{"formula": "AlAs (aluminum arsenide)", "case": "silicon–silicon defect pair (Si_{Al}–Si_{Al}), ground-state configuration in each charge state", "xc": "DD-r²SCAN", "remark": "the pair may not be bound; not checked against measurements", "transition level above valence band (+2/0) [eV]": 1.81, "pressure coefficient of the transition level's height above the valence band (+2/0) [meV/GPa]": 7, "pressure coefficient of the transition level's depth below the conduction band (+2/0) [meV/GPa]": -25}
{"formula": "H-terminated InN(000-1)", "case": "reaction Ga(C2H5)3(g) + H* → Ga(C2H5)2* + C2H6(g) (exchange with a surface group; the molecule's C atom bonds to the surface group's H atom, and the rest of the molecule stays on the surface) at a surface N atom, θ(H) = 3/4, in-plane cell area 1.30 nm²", "xc": "transition-state theory on ωB97M-V//r²SCAN+rVV10", "remark": "not checked against measurements", "log10 of the rate constant of crossing the barrier in s⁻¹ (from the adsorbed state, 400 °C)": 1.4, "log10 of the rate constant of crossing the barrier in s⁻¹ (from the adsorbed state, 550 °C)": 3.6, "log10 of the rate constant of crossing the barrier in s⁻¹ (from the adsorbed state, 700 °C)": 5.1}
{"formula": "ferroelectric LiTaO3", "sg": "R3c", "case": "Pd on Ta's site", "xc": "DD-RSH-CAM", "distance from the Pd atom to its nearest neighbour, O (charge 0) [Å]": 1.94, "displacement of the Pd atom from the lattice site (charge 0) [Å]": 0.15, "distance from the Pd atom to its nearest neighbour, O (charge -1) [Å]": 1.96, "displacement of the Pd atom from the lattice site (charge -1) [Å]": 0.11, "distance from the Pd atom to its nearest neighbour, O (charge -2) [Å]": 1.99, "displacement of the Pd atom from the lattice site (charge -2) [Å]": 0.11}
{"formula": "Ru2Al3", "sg": "I4/mmm, No. 139", "case": "tin diffusion via vacancies, replacing aluminum, with an aluminum-site vacancy as its partner", "xc": "r²SCAN", "remark": "not checked against measurements", "solute-vacancy binding energy (positive if they attract) [eV]": 0.48}